{"compound": "YAG (yttrium aluminum garnet)", "system": "Cr at an interstitial site", "method": "r2SCAN", "net atomic charge of Cr from Bader analysis, defect charge state +5 [e]": 2.09, "net atomic charge of Cr from Bader analysis, defect charge state +4 [e]": 1.99, "net atomic charge of Cr from Bader analysis, defect charge state +3 [e]": 1.74, "net atomic charge of Cr from Bader analysis, defect charge state +2 [e]": 1.36, "net atomic charge of Cr from Bader analysis, defect charge state +1 [e]": 0.84}
{"compound": "stibnite (antimony(III) sulfide)", "system": "substitutional Cr impurity at the Sb site, on the 4c site with 5 S neighbours at a mean 2.70 Å", "method": "r²SCAN+rVV10", "remark": "this charge state isn't settled", "net atomic charge of Cr from Bader analysis, defect charge state +3 [e]": 1.38}